Simulation summary

r2SCAN shifted to the HSE06 gap predicts that CuPdTeO6 (C2/c) has a refractive index at 589 nm (along c) of 2.45, a refractive index at 589 nm (perpendicular to the bc plane) of 2.63 and a refractive index at 589 nm (along b) of 2.65.
r2SCAN shifted to the HSE06 gap gives PbAl<sub>2</sub>S<sub>4</sub> (Cccm) a refractive index at 589 nm (along a) of 2.48, a refractive index at 589 nm (along b) of 2.61 and a refractive index at 589 nm (along c) of 2.59.
r2SCAN shifted to the HSE06 gap predicts that Cs2SrMgF6 (P4/mmm) has a refractive index at 589 nm (across c) of 1.51 and a refractive index at 589 nm (along c) of 1.50.
r2SCAN+rVV10 shifted to the HSE06 gap gives C<sub>8</sub>H<sub>24</sub>Cl<sub>2</sub>N<sub>2</sub>O (C2/c) a refractive index at 589 nm (at 8° from a) of 1.59, a refractive index at 589 nm (nearly perpendicular to the ab plane) of 1.61 and a refractive index at 589 nm (along b) of 1.62.